First-principles data

Within DFT (r2SCAN), triclinic Ag<sub>5</sub>Au<sub>4</sub>Sn in P-1 (remark: with spin-orbit coupling) is found to have a signed distance to the hull of all other phases (positive above) of 33 meV/atom.
Within r2SCANh, perovskite bismuth indate in Pna2<sub>1</sub> (remark: with spin-orbit coupling) is found to have a signed distance to the hull of all other phases (positive above) of 42 meV/atom.
Within r2SCANh, Cu2ZnGeTe3S in Cm (remark: with spin-orbit coupling) is found to have a signed distance to the hull of all other phases (positive above) of 52 meV/atom.
triclinic HgZrS<sub>2</sub> in P-1 was studied in rev-vdW-DF2 (remark: with spin-orbit coupling), where its signed distance to the hull of all other phases (positive above) equals 37 meV/atom.
Within r2SCAN+U, monoclinic Na<sub>3</sub>CuFe<sub>2</sub>O<sub>6</sub> in C2/m is found to have a signed distance to the hull of all other phases (positive above) of 19 meV/atom.